First-principles data

Bi$_2$O$_2$BrI, 2D form by r2SCAN (remark: doubtful) → ionization potential 6.75 eV
(010)-oriented In$_2$Ga$_3$As$_3$Sb$_2$ surface in Cm, 4.2 Å film by HSE06 → ionization potential 5.40 eV
(11-20)-oriented CaHgO$_2$ surface in R-3m, 3.6 Å film by LDA → ionization potential 5.39 eV
AcFBrI, neutral I-on-Br antisite in a sheet, 36-atom cell by PBEsol (remark: doubtful) → ionization potential 6.66 eV